Simulation summary

## Ni2WO6 in P-3
r2SCAN+U results
average volume per atom: 12 A^3/atom

## CoBr2 in Ibam
r2SCAN+U results
net magnetization: 0.0 μB per atom

## WMo2C3 in P-62m
DFT-r2SCAN results
bulk elastic modulus: 377 GPa

## Fe6Ga2B (010) surface in Pnnm
DFT-r2SCAN results
work function: 4.5 eV

## Mg2Nb3W5 in Cmme
DFT-r2SCAN results
crystallographic density D_x: 11.98 g cm⁻³
energy relative to competing phases: 49 meV/atom
cohesive energy E_c: 6.26 eV atom⁻¹
DOS(E_F): 0.45 per eV per atom

## Zn3O2Se in P42/mnm
r2SCAN+rVV10 results
average volume per atom: 15 A^3/atom

## YFeAl in Pnma
DFT-r2SCAN results
E_f: -0.2 eV atom⁻¹

## Zn3MoO6 in R3
DFT-r2SCAN results
calculated direct band gap: 2.29 eV

## Y2Zn6Ge3 in P-62m
DFT-r2SCAN results
calculated band gap: 0.0 eV

## Li3ZnGaS4 in P1, no spin
DFT-r2SCAN results
E_f: -1.2 eV atom⁻¹

## Nb12VO12 in Im-3m
DFT-r2SCAN results
average volume per atom: 12 A^3/atom

## CaNi3Se4 in Cmcm
DFT-r2SCAN results
calculated band gap: 0.3 eV

## Sc2TcO5 in C2/c
DFT-r2SCAN results
average volume per atom: 11 A^3/atom

## BiCuO3 in Fd-3m
r2SCAN+U, by a search for non-collinear orders results
net magnetic moment (non-collinear calculation): 0.00 μB per formula unit

## Hf3GeC2 in R-3m
DFT-r2SCAN results
net magnetization: 0.0 μB per atom

## Y(BH4)3 in Fm-3c
r2SCANh results
calculated direct band gap: 5.83 eV
crystallographic density D_x: 1.34 g cm⁻³
energy relative to competing phases: -89 meV/atom

## Ga2TiS5 in P-3m1
r2SCAN+rVV10 results
calculated band gap: 0.2 eV

## CoRhBi in I-4m2
r2SCAN+rVV10 results
average volume per atom: 19 A^3/atom

## Cs5InTe4 in P-42m
r2SCAN+rVV10 results
E_f: -1.0 eV atom⁻¹

## NiCoMnMo4B7N7Se2S6Cl6 in P3
r2SCAN+rVV10 results
crystallographic density D_x: 3.73 g cm⁻³
energy relative to competing phases: 33 meV/atom
cohesive energy E_c: 5.38 eV atom⁻¹

## LaIBr in R3m
r2SCAN+D4 results
remark: the crystal is unstable
ΔE_rxn for decomposition yielding solid iodine: 2.41 eV per I atom

## Zn2TeS in Pca2_1
r2SCAN+rVV10 results
net magnetization: 0.0 μB per atom

## Ti2VCoZnSi in Pc
DFT-r2SCAN results
remark: the magnetic order is undecided
net magnetization: 0.2 μB per atom

## Ti2CuSn in P63/mmc
DFT-r2SCAN results
crystallographic density D_x: 6.75 g cm⁻³
energy relative to competing phases: 120 meV/atom
cohesive energy E_c: 4.33 eV atom⁻¹
DOS(E_F): 0.62 per eV per atom

## InAsSe3 in Pnma
r2SCAN+rVV10 results
crystallographic density D_x: 5.42 g cm⁻³
cohesive energy E_c: 3.14 eV atom⁻¹

## Zn2AuInO4 in R3m
DFT-r2SCAN results
average volume per atom: 13 A^3/atom

## Ag2BiGeO5 in Pbca
r2SCAN+rVV10 results
maximum local magnetic moment: 0.41 μ_B
magnetisation μ_0M: 0.00 T
E(lowest non-FM order) − E(FM): -4 meV per magnetic atom

## Y4Mn3Co3Al2 in C2/m
DFT-r2SCAN results
net magnetization: 0.1 μB per atom

## Co3AuO6 in P-1
r2SCAN+U results
remark: the magnetic order is undecided
maximum local magnetic moment: 0.10 μ_B
magnetisation μ_0M: 0.01 T
magnitude of the spin polarization at the Fermi level: 63 %

## LuFe2CrO6 in P1
r2SCAN+U results
maximum local magnetic moment: 3.91 μ_B
E(lowest non-FM order) − E(FM): -148 meV per magnetic atom

## Mg3IrO6 in R-3
DFT-HSE06 results
calculated band gap: 2.0 eV

## GeIrO4 in R-3m
DFT-r2SCAN results
remark: the magnetic order is undecided
maximum local magnetic moment: 0.17 μ_B
magnetisation μ_0M: 0.06 T
magnitude of the spin polarization at the Fermi level: 28 %
E(lowest non-FM order) − E(FM): 2 meV per magnetic atom